Simulation summary

Crystal & Space group & Method & Remark & Result & observed \\
\hline
Ca6In2O & Fm-3m & DFT-r2SCAN & - & largest atomic moment 0.16 μB; magnetisation 0.08 T; size of the spin polarisation at Fermi level 53 % & - \\
Fe₄CoAl & #123 & DFT-r2SCAN & - & largest atomic moment 2.91 μB; magnetisation 1.97 T; size of the spin polarisation at Fermi level 47 %; lead of parallel spins over the best other order 5 meV per magnetic atom & - \\
La₄RhO₇ & #12 & DFT-r2SCAN & the magnetic order is undecided & largest atomic moment 0.60 μB; magnetisation 0.06 T; lead of parallel spins over the best other order 0.0 meV per magnetic atom & - \\
U₂Co₂Al & #127 & DFT-r2SCAN & - & largest atomic moment 1.59 μB; magnetisation 0.42 T; size of the spin polarisation at Fermi level 11 % & - \\
FeRh₄Ga₃ & #123 & DFT-r2SCAN & - & largest atomic moment 3.40 μB; magnetisation 0.00 T; size of the spin polarisation at Fermi level 0.00 %; lead of parallel spins over the best other order -25 meV per magnetic atom & - \\
Cr2P2O7 & C2/m & r2SCAN+U & - & largest atomic moment 3.12 μB; magnetisation 0.00 T; lead of parallel spins over the best other order -7 meV per magnetic atom & - \\
BaTmCo₄O₇ & #1 & r2SCAN+U+rVV10 & 4f moments left out; the magnetic order is undecided & largest atomic moment 2.76 μB; magnetisation 0.00 T; lead of parallel spins over the best other order -65 meV per magnetic atom & - \\
Gd₆FeBi₂ & #189 & DFT-r2SCAN & - & largest atomic moment 7.52 μB; magnetisation 2.05 T; lead of parallel spins over the best other order -129 meV per magnetic atom & - \\
Sc₄CoZn₃ & #229 & DFT-r2SCAN & - & largest atomic moment 1.61 μB; magnetisation 0.00 T; size of the spin polarisation at Fermi level 0.00 %; lead of parallel spins over the best other order -67 meV per magnetic atom & - \\
Yb2V2O7 & Fd-3m & DFT-r2SCAN & - & largest atomic moment 0.77 μB; magnetisation 0.00 T; lead of parallel spins over the best other order -4 meV per magnetic atom & saturation moment per atom 0.487 μB (pyrochlore, 4.2 K, fields up to 1.5 T) \\
MoZn₂Ga & #123 & DFT-r2SCAN & the magnetic order is undecided & largest atomic moment 0.47 μB; magnetisation 0.11 T; size of the spin polarisation at Fermi level 51 %; lead of parallel spins over the best other order 0.0 meV per magnetic atom & - \\
ZrNbTe₄ & #12 & DFT-r2SCAN & the magnetic order is undecided & largest atomic moment 0.26 μB; magnetisation 0.00 T; size of the spin polarisation at Fermi level 0.00 %; lead of parallel spins over the best other order -1 meV per magnetic atom & - \\